First-principles data

SbSe2 in No. 12, atomically thin sheet, 4 monolayers
functional: HSE06+D3
valence band maximum below the vacuum level: 5.13 eV

BaWN3 in C2/m, (110) surface, 14.9 Å film
functional: r²SCAN
valence band maximum below the vacuum level: 2.61 eV

(001)-oriented orthorhombic CoYbO3 surface, film thickness 10.0 Å
functional: HSE
remark: 4f levels left out
valence band maximum below the vacuum level: 6.87 eV

(11-20)-oriented ordered In0.75Ga0.25P0.5Sb0.5 surface in No. 160, film thickness 4.3 Å
functional: r²SCAN
valence band maximum below the vacuum level: 5.32 eV

(101)-oriented ZnRu2O6 surface in No. 136, film thickness 8.1 Å
functional: HSE
valence band maximum below the vacuum level: 7.05 eV

(010)-oriented Zn3Mg3S5Se surface in No. 8, film thickness 5.9 Å
functional: mTASK
valence band maximum below the vacuum level: 6.10 eV

(100)-oriented ZrHfN2O surface in No. 107, film thickness 6.0 Å
functional: GGA-PBEsol
valence band maximum below the vacuum level: 4.65 eV

RhBiBr6 in No. 5, atomically thin sheet, 1 ML
functional: r²SCAN+D3(BJ)
valence band maximum below the vacuum level: 6.67 eV

Sr2SiO4 in Fddd, (001) surface, 9.7 Å film
functional: PBEsol+D3(BJ)
valence band maximum below the vacuum level: 5.50 eV

(11-20)-oriented ordered Hg0.2Zn0.8S0.6Te0.4 surface in No. 160, film thickness 8.1 Å
functional: OFR2
valence band maximum below the vacuum level: 5.55 eV

(110)-oriented V2SrO6 surface in No. 12, film thickness 13.4 Å
functional: HSE
remark: doubtful: the cells may differ in a second way, such as a distortion that only some of them made, so their differences needn't come from the stated change
valence band maximum below the vacuum level: 7.62 eV

ordered SnTe0.25S1.75 in No. 156, atomically thin sheet, 1 ML
functional: r²SCAN
remark: doubtful
valence band maximum below the vacuum level: 6.52 eV

(100)-oriented ordered In0.75Ga0.25P surface in No. 121, film thickness 11.5 Å
functional: GGA-PBEsol
valence band maximum below the vacuum level: 5.31 eV

(100)-oriented Cu2MgGeSe4 surface in No. 121, film thickness 14.3 Å
functional: r²SCAN+D3(BJ)
valence band maximum below the vacuum level: 5.95 eV

(010)-oriented ordered Ga0.5Al0.5BP2 surface in No. 8, film thickness 8.7 Å
functional: BEEF-vdW
valence band maximum below the vacuum level: 5.71 eV

(10-10)-oriented SrTe surface in No. 194, film thickness 8.0 Å
functional: HISS+SOC
valence band maximum below the vacuum level: 5.72 eV